Calculated properties

DFT (r2SCAN) run on Ti2HfCN2 in No. 71, (010) slab, d_slab = 6.6 Å finished: nearest-neighbor distance averaged over all atoms = 2.131 Å, film thickness (nucleus to nucleus) = 4.517 Å, minimum interatomic distance = 2.056 Å
DFT-PBEsol run on HfTi2VO8 in No. 2 finished: atomic volume = 11 Å³/atom
PBE+D3(BJ) run on ordered HfSe1.5S1.5 in No. 6, nanosheet, 2-layer (remark: doubtful) finished: CBM depth below vacuum = 5.6 eV
DFT-PBE run on NbS2 in No. 194, Bi substituting for Nb, site fraction 1/8 (remark: doubtful: the cells may differ in a second way, such as a distortion that only some of them made, so their differences needn't come from the stated change) finished: DOS within ~0.4 eV of E_F = 0.541 states/eV per atom